With r²SCAN+rVV10, we obtain for a Si atom (in I2Si; bonded to 2 I, and to Co and Si of the surface) of reacted SiI4 (split into I2Si (on Co and Si) and 2 × I (on Co and Si)) on adsorbate-free CoSi2(111) cut to expose an intact Si-Co-Si sandwich layer (adsorption density 0.91 nm⁻²) (remark: other products may be lower) a shortest bond length Si-I of 2.46 Å, a longest bond length Si-I of 2.74 Å, a bond length Si-Co (to the surface) of 2.19 Å, a bond length Si-Si (to the surface) of 2.36 Å and a height above the adsorbate-free surface's top heavy atom of 1.5 Å.